Computed values

r²SCAN predicts that hexagonal vanadium disilicide (space group P6222) (remark: not checked against measurements) has a Schottky defect formation energy per formula unit (defects far apart) of 6.41 eV, an antisite pair formation energy (defects far apart) of 5.55 eV, a V Frenkel pair formation energy (defects far apart) of 7.79 eV and a Si Frenkel pair formation energy (defects far apart) of 6.72 eV.